With BEEF-vdW, on RPBE's structures, we obtain for the (10-10) surface of Ti2CP (P63/mmc) a H adsorption energy (BEEF-vdW) of -0.26 eV, an OH adsorption energy (BEEF-vdW) of -0.50 eV and a difference in adsorption energies (H minus OH) at the BEEF-vdW level of 0.24 eV.

Calculations on Fe₃Ir₅ (Cmmm) with r²SCAN yield a mean atomic volume of 13.6 Å³/atom.

With r²SCAN+U, we obtain for calcium magnesium pyrophosphate (CaMgP₂O₇) (P1̄) a formation energy from the elements of -2.98 eV per atom.

Calculations on OsPdAl₂ (P4/mmm) with r²SCAN yield a calculated band gap of 0.00 eV.

Calculations on the (111) facet of Mn₂Co₂₁B₆ (Fm3̄m) with r²SCAN yield a r²SCAN ΔE_ads(H) of -0.65 eV, a ΔE_ads(CH₃) at the r²SCAN level of 0.35 eV and an atomic hydrogen adsorption energy minus CH₃ adsorption energy from the r²SCAN meta-GGA of -1.00 eV.

Calculations on NiTe₇Se₈O₃₂ (P1) with r²SCAN (remark: the magnetic order is undecided) yield a maximum local magnetic moment of 1.65 μB, a saturation magnetization of 0.03 T and an energy by which FM order is favored over the best competing order of 0.0 meV per magnetic atom.

Calculations on Lu2ZrO5 (Cmcm) with DD-r²SCANH with spin-orbit coupling yield a calculated band gap of 6.92 eV.

With r²SCAN+rVV10, we obtain for SrGa (R-3m) a volumetric mass density of 3.86 g/cm3 and a cohesive energy of 2.96 eV per atom.